First-principles data

At the scalar-relativistic ωB97M-V level, the isolated neutral As–Rh diatomic system (lowest electronic state found, head-on collision, by centre-of-mass energy) (remark: not checked against measurements) shows a classical turning point at 1000 eV of 0.629 Å and a classical turning point at 3000 eV of 0.4556 Å.